Calculated properties

| Crystal | Space group | Method | Result |
|---|---|---|---|
| La2Ru3Os | R-3m | DFT (r2SCAN) | bulk modulus 159 GPa |
| ScIn₃S₆ | R3, rhombohedral | DFT-PBEsol | volume 22 Å³/atom |